Simulation summary

Crystal & Symmetry & Case & Method & Volume [Å³ per atom] \\
\hline
PtCu$_5$Al$_4$ & P3m1, #156 & under biaxial strain of -1.2% in the (0001) plane & PBEsol & 13.3 \\